formula  symmetry  functional  cohesive energy [eV/atom]
CdAlAsSe  R3m  AFQMC  3.242